When a Ba4ZnO(100) slab (space group Cmcm, orthorhombic) is calculated with PET-MAD, on structures that it relaxed and DFT didn't (remark: on (100), next to Ba and Zn), the energy of H2's fragments side by side by a learned potential, which relaxed the structures is -1.27 eV. When CaTa2Ir2 (space group I4/mmm, tetragonal) is calculated with DFT (r2SCAN), the density is 12.70 g/cm³, the energy above competing phases is -16 meV/atom, the cohesive energy is 7.05 eV/atom and the states at Fermi level is 0.54 per eV per atom. When hexagonal Mn3Sn (space group P6_3/mmc, hexagonal) is calculated with DFT (r2SCAN), the magnetic moment is 0.00 μB/atom. We ran r2SCAN+rVV10 on Al2SnI8 (space group C2/m) and found that its volume is 42.2 Å³/atom. When Ni4Pt (space group Imma) is calculated with DFT (r2SCAN), the formation energy is 0.00 eV/atom. We ran DFT (r2SCAN) on MgNi6Ga6 (space group P6/mmm) and found that its density is 7.77 g/cm³, its energy above competing phases is 41 meV/atom, its cohesive energy is 3.95 eV/atom and its states at Fermi level is 0.48 per eV per atom. We ran DFT (r2SCAN) on ordered Mg0.25Zn0.75Se (space group I-42m, tetragonal) and found that its formation energy is -0.99 eV/atom. When Th3GeO8 (space group I-42m, tetragonal) is calculated with DFT (r2SCAN), the shear modulus is 48 GPa and the Young's modulus is 132 GPa. When a Sr3Si2As4(001) slab (space group C2/c, monoclinic) is calculated with DFT (r2SCAN), the ionization potential is 4.31 eV. When CsBiO2 (space group C2/c, monoclinic) is calculated with hybrid DFT (HSE06), the volume is 25.3 Å³/atom. We ran DFT (r2SCAN) on the (100) surface of UCoAs2 (space group P4/nmm) (remark: perhaps lowered by a distortion) and found that its surface energy is 1.33 J/m2. We ran hybrid DFT (HSE06) on C-type scandia and found that its calculated least direct gap is 5.70 eV. In experiments on it, the band gap is 6.0 eV (cubic). When a Fe2Pt3(100) slab (space group Fdd2, orthorhombic) is calculated with RPBE, the adsorption energy of H by RPBE is -0.27 eV. We ran DFT (r2SCAN) on HfCoAl2 (space group Cmcm, orthorhombic) and found that its elongation of the equilibrium shape is 1.02, its flatness of the equilibrium shape is 1.03, its share of the equilibrium shape on its main form of face is 30 %, its mean surface energy of the equilibrium shape is 2.156 J/m², its formation energy of a 5 nm particle is -0.261 eV per atom and its sphericity of the equilibrium shape is 0.97. When P replacing S (P_S) in AgHg2BS4 (space group Pmn2_1, orthorhombic) is calculated with r2SCAN, against HSE06's band edges, the defect's donor level, below the conduction-band bottom is 0.84 eV, the defect's acceptor level, above the valence-band top is 0.81 eV and the defect's deepest level, from the nearer band edge is 0.81 eV. When LiNb7O12 (space group P2_1/c, monoclinic) is calculated with DFT (r2SCAN), the formation energy is -2.59 eV/atom.